Calculated properties

| Compound | Symmetry | System | Theory | Result | expt. |
|---|---|---|---|---|---|
| PdS6V2 | P-31m | double counting: fixed, bands: pbesol, kelvin: 600 | PBEsol+DMFT at 600 K with a fixed double counting, paramagnetic | DMFT bandgap E_g in the PM phase 0.0 eV; correlation-induced mass enhancement calculated with DMFT 1.67; γ_DMFT per f.u. 45.6 mJ/(mol K²); largest long-lived local moment of the paramagnet along a single axis from dynamical mean-field theory 0.78 μB; highest DMFT-calculated instantaneous local moment along the quantization axis 1.88 μB | - |
| Ge3Ir4 | P21/m | without spin polarization | DFT (r2SCAN) | ΔH_f -0.2 eV atom⁻¹ | - |
| As4BaK3Nb2 | Cm | double counting: fixed, bands: r2scan, kelvin: 600 | r²SCAN+DMFT at 600 K with a fixed double counting | magnetic-ion share of the DMFT DOS at the gap edge where that share is smaller (0 if gapless or if a wide band sets the gap) 0.00 % | - |
| LiO6RuSr3 | R-3c | - | DFT (r2SCAN) | shear modulus 57 GPa; tensile modulus 144 GPa | - |
| La3MoS6 | P21/c | - | r²SCAN+rVV10 | calculated energy gap 1.0 eV | - |
| GeO7Sb2 | C2/c | - | r²SCAN+rVV10 | D_calc 6.63 g/cm³; formation energy ΔE_cp relative to the most competing phases 29 meV atom⁻¹; cohesive energy (E_coh) 4.55 eV atom⁻¹ | - |
| C3Ge3Sb2 | P-3m1 | - | r²SCAN+rVV10 | ΔH_f 0.2 eV atom⁻¹ | - |
| GaHfO6Sb | P21212 | - | r²SCAN+rVV10 | mean atomic volume 11 Å^3/atom | - |
| thorium monocarbide | P-3m1 | - | DFT (r2SCAN) | D_calc 10.62 g/cm³; formation energy ΔE_cp relative to the most competing phases 37 meV atom⁻¹; cohesive energy (E_coh) 7.15 eV atom⁻¹; electronic DOS g(E_F) 0.63 per eV per atom | ThC (NaCl type, Fm-3m): density = 10.67 g/cm³ (x-ray); ThC (cubic, Fm-3m): cohesive energy = 7.35 eV per atom (atomization energy from thermochemical data at 298 K) |
| AlNiO6Ta | Pbcn | - | r²SCAN+U | ΔH_f -2.4 eV atom⁻¹ | - |
| (013)-oriented CrN3Th2 surface | Immm | - | DFT-PBEsol | workfunction 3.5 eV | - |
| LiMo2O4 | Imma | - | r²SCAN+U | D_calc 5.26 g/cm³; formation energy ΔE_cp relative to the most competing phases 33 meV atom⁻¹ | - |